crystal	symmetry	functional	remark	highest optical phonon frequency at Γ [cm⁻¹]
orthorhombic ordered InP0.25As0.5Sb0.25	#38	GFN1-xTB (tight binding)	without LO-TO splitting	326